First-principles data

WSSe in Cm, +0.8% biaxial strain in the (100) plane
functional: LDA
remark: doubtful
CBM effective mass: 0.50 m_0

scandium aluminum oxide (ScAlO3) in C2/c
functional: PBEsol
CBM effective mass: 2.64 m_0